DFT results

At the BEEF-vdW level, the (010) surface of Zr2S3 (C2/m) (16.1 Å film) (remark: doubtful: it includes the strain energy of another functional's geometry) shows a surface energy of 0.69 J/m2. At the PBEsol level, a rhombohedral MgAg3In3(10-11) slab (R-3) (12.7 Å thick) shows a surface energy of 0.84 J/m2.